Crystal  Space group  Theory  Calculated bandgap energy [eV]
tetragonal PbBaBr₄  No. 123  HSE  3.52